SrY2CoO5 (space group No. 71), ferromagnetic
functional: PBEsol
density of states within about 0.4 eV of the Fermi level: 0.175 states/eV per atom
spin polarisation near the Fermi level: -45.49 %
largest spin moment on one atom: 1.703 μB

TaNbN2 (space group No. 6), +2% (001) biaxial strain
functional: PW91
density of states within about 0.4 eV of the Fermi level: 0.084 states/eV per atom

Ti4Ir7Ge6 (space group No. 229)
functional: PBEsol
density of states within about 0.4 eV of the Fermi level: 0.565 states/eV per atom

TaNb3C4 (space group Pmm2)
functional: optB88-vdW
density of states within about 0.4 eV of the Fermi level: 0.230 states/eV per atom

NiAgAl3 (space group No. 156)
functional: PBE
density of states within about 0.4 eV of the Fermi level: 0.238 states/eV per atom

CoZnO2 (space group No. 156), P3m1 atomic arrangement with 17% mixed pairs
functional: PBEsol
remark: doubtful
density of states within about 0.4 eV of the Fermi level: 0.549 states/eV per atom
spin polarisation near the Fermi level: -70.50 %
energy relative to the P3m1 order with 33% unlike pairs: -12.64 meV/atom

Pt4S3Se3Te2 (space group No. 6)
functional: PBE
density of states within about 0.4 eV of the Fermi level: 0.232 states/eV per atom

CoPdNi2Si8 (space group No. 8), +1.6% (010) biaxial strain
functional: r²SCAN
density of states within about 0.4 eV of the Fermi level: 0.209 states/eV per atom
mean in-plane stress, positive in tension: 4.339 GPa

TaNbMoP3 (space group Amm2), -1% uniaxial strain along [100]
functional: PBEsol
density of states within about 0.4 eV of the Fermi level: 0.346 states/eV per atom
energy relative to the unstrained cell: 1.389 meV/atom
uniaxial stress, positive in tension: -3.075 GPa

CrFe2B3 (space group No. 38)
functional: SCAN
density of states within about 0.4 eV of the Fermi level: 0.418 states/eV per atom
spin polarisation near the Fermi level: -19.63 %
largest spin moment on one atom: 1.933 μB

LiAg3Ir2O6 (space group No. 12), uniaxial [010] strain of -3%, laterally clamped
functional: r²SCAN
density of states within about 0.4 eV of the Fermi level: 0.394 states/eV per atom
spin polarisation near the Fermi level: -67.26 %
largest spin moment on one atom: 0.634 μB

Sn4S3Se4Te (space group No. 156)
functional: r2SCAN+D3(BJ)
density of states within about 0.4 eV of the Fermi level: 0.331 states/eV per atom

Mn3Co3S8 (space group R-3m)
functional: PBE
density of states within about 0.4 eV of the Fermi level: 0.597 states/eV per atom
spin polarisation near the Fermi level: 16.57 %
largest spin moment on one atom: 2.860 μB

Mn3Co2Ni7 (space group P2/m), +1.6% biaxial strain in the (001) plane
functional: PBEsol
density of states within about 0.4 eV of the Fermi level: 1.317 states/eV per atom
spin polarisation near the Fermi level: 15.44 %
largest spin moment on one atom: 2.807 μB
energy relative to the unstrained cell: 7.188 meV/atom
mean in-plane stress, positive in tension: 6.316 GPa

Cd3Sn2CuO6 (space group No. 99)
functional: LDA
density of states within about 0.4 eV of the Fermi level: 0.199 states/eV per atom

Co3NiSi8 (space group Pm-3m), +0.8% uniaxial strain along [001]
functional: PBEsol
density of states within about 0.4 eV of the Fermi level: 0.304 states/eV per atom